Calculated properties

## second transition state in the aqueous cleavage of the Ti-N bond of Ti(OH)3-NHTi(OH)3 (a cluster model of the oxidised surface of a nitride of Ti) by HO2⁻ (keeping its O-O bond), 3 further explicit waters, etchant at 1 mol/L, a path on which the metal first binds the new group; at this point: H transfer
B3LYP-D4/C-PCM results
Ti–N(leaving group) distance: 2.116 Å
magnitude of the imaginary vibrational frequency: 412 cm⁻¹

## reactant complex of the gas-phase ligand exchange Ti(N(CH3)2)4 + BCl3 → Ti(N(CH3)2)3Cl + BCl2N(CH3)2, 2S+1 = 1
ωB97X-D3(BJ) results
Ti–N distance (bond broken in the reaction): 2.25 Å
Mayer bond order (MBO) of the Ti–N bond cleaved during the reaction: 0.35
B–Cl distance (bond broken in the reaction): 1.89 Å
Mayer bond order (MBO) of the B–Cl bond cleaved during the reaction: 0.97
d(Ti–Cl) for the bond formed by the reaction: 2.82 Å
MBO(Ti–Cl) for the bond formed during the reaction: 0.31